Simulation summary

substrate-free ZrO2 film 8 cation layers thick, cut parallel to the (011) plane of the monoclinic P21/c crystal, surface loading of 3 HF for every 38 Å² of each face; LDA on r²SCAN+rVV10 geometries (remark: not checked against measurements; sensitive to the arrangement of H); magnitude of the vacuum potential step across the slab: 0.00 eV
substrate-free HfO2 film 8 cation layers thick, cut parallel to the (-101) plane of the monoclinic P21/c crystal, surface loading of 3 H2O for every 35 Å² of each face; LDA on r²SCAN+rVV10 geometries (remark: not checked against measurements; sensitive to the arrangement of H); magnitude of the vacuum potential step across the slab: 0.06 eV
free-standing TiO2 in the rutile structure (P42/mnm, (100) slab, thickness = 6 cation layers), 2×2 lateral supercell (A = 54 Å²), top and bottom surfaces each carrying 3 HF; LDA on r²SCAN+rVV10 geometries (remark: not checked against measurements; sensitive to the arrangement of H); magnitude of the vacuum potential step across the slab: 0.01 eV
isolated slab with 5 metal-atom layers built from bulk P42/nmc Hf0.5Zr0.5O2 in the (101) orientation, indexing cell: 3.6 × 3.6 × 5.2 Å, cation order: alternating Hf/Zr planes, H2O coverage: 3 per 45 Å² cell on each face; PBEsol on r²SCAN+rVV10 geometries (remark: not checked against measurements; it may have no barrier to the lower form; sensitive to the arrangement of H; only metastable); magnitude of the vacuum potential step across the slab: 0.28 eV
a free-standing (100) film of 6 cation layers cut from θ (C2/m) Al2O3, indexed on a 11.8 × 2.9 × 5.6 Å cell, 2×1 cell, with 1 NH3 taken up on each face per 33 Å² cell; r²SCAN+rVV10 (remark: not checked against measurements; sensitive to the arrangement of H); magnitude of the vacuum potential step across the slab: 0.00 eV; change in ionization potential relative to the bare film (from the bulk VBM, averaged over both surfaces): -2.67 eV
substrate-free (010) film of beta-Ga2O3 (C2/m) made up of 10 cationic layers, indexed with a = 12.2 Å, b = 3.0 Å, c = 5.8 Å, coverage of 2 H2O per 69 Å² on each surface; PBEsol on r²SCAN+rVV10 geometries (remark: not checked against measurements; sensitive to the arrangement of H); magnitude of the vacuum potential step across the slab: 0.00 eV